monoclinic ZrO2 (P21/c), F on O's site next to Hf on Zr's site, charge 0, spin 1/2, on the O site with 3 Zr at a mean 2.09 Å, about C1 symmetry, nucleus: Zr with 7 O at 2.07 to 2.26 Å, 3.39 Å from the atom with the most spin by HSE (remark: hardly checked against measurements for such a metal; the orbital term is left out, and may be large; the isotropic part lacks core polarization) => ⁹¹Zr anisotropic hyperfine coupling constant b (A∥ = a + 2b) 1.01 MHz
HfZrO4 (Pc), Y on Zr's site next to a vacancy of O, polar orthorhombic phase, Hf and Zr in alternate (001) planes, charge +2, spin 1/2, on the O site with 1 Hf and 2 Zr at a mean 2.11 Å, about C1 symmetry, nucleus: Zr with 7 O at 2.02 to 2.27 Å, 3.07 Å from the atom with the most spin by PBEsol on HSE06 geometries (remark: the isotropic part lacks core polarization) => ⁹¹Zr anisotropic hyperfine coupling constant b (A∥ = a + 2b) -0.47 MHz
zircon (ZrSiO<sub>4</sub>), Va<sub>O</sub> defect, charge +1, spin 1/2, about Cs symmetry, nucleus: Zr with 7 O at 2.03 to 2.27 Å, 3.78 Å from the atom with the most spin by r2SCAN on HSE06 geometries (remark: this charge is never the stable one; the isotropic part lacks core polarization; in a test radical the isotropic part was over 25% off the all-electron value) => ⁹¹Zr anisotropic hyperfine coupling constant b (A∥ = a + 2b) -4.17 MHz